Simulation summary

compound & space group & system & method & remark & result \\
\hline
cubic BaNbO$_{3}$ & - & at p = 12 GPa & LDA & - & electronic density of states near the Fermi level (within about 0.2 eV) 0.230 states/eV per atom \\
Cu$_{3}$Sn & P6$_{3}$/mmc, No. 194 & [0001]–[11$\bar{2}$0] shear strain: +1.5% & PBEsol & doubtful & electronic density of states near the Fermi level (within about 0.2 eV) 0.287 states/eV per atom \\
Ti$_{2}$AlN MAX phase & - & ε$_{biax}$ = -0.75% in the (11$\bar{2}$0) plane & r2SCAN & - & electronic density of states near the Fermi level (within about 0.2 eV) 0.445 states/eV per atom; elastic strain energy 1.807 meV/atom; average of the two in-plane principal stresses (tension taken as positive) -2.877 GPa \\
ordered In$_{0.75}$Ga$_{0.25}$As & I4/mmm, No. 139 & ε$_{biax}$ = +1.6% in the (001) plane & BEEF-vdW & - & electronic density of states near the Fermi level (within about 0.2 eV) 0.588 states/eV per atom \\